InAuO in P-42m, at 4 GPa by PBEsol => a-axis length 4.984 Å, c lattice constant 9.009 Å, mass density 9.728 g/cm³, mean NN distance 2.064 Å, shortest O–neighbor distance in the first coordination shell 1.994 Å, maximum first-shell O–neighbour separation r_max 2.156 Å